First-principles data

(112) Th1 Zn4 surface [No. 139], outermost layer Zn, subsurface ThZn2; DFT-r2SCAN; outward relaxation of surface Zn atoms relative to the slab center: -0.22 Å
(010) C1 La3 S2 surface [No. 70], outermost layer La, subsurface LaCS2; DFT-r2SCAN; outward relaxation of surface La atoms relative to the slab center: -0.16 Å